First-principles data

When interstitial carbon at the Σ = 9 (221)[11̄0] symmetrical tilt grain boundary in NiAl with the CsCl structure (most stable site, one solute atom per 0.74 nm²) is calculated with DFT-r2SCAN, the shortest C-Ni distance from the solute is 1.91 Å, the shortest C-Al distance from the solute is 1.99 Å, the Bader charge of the C solute is -2.35 e and the Voronoi atomic volume of segregated C is 9.1 Å3.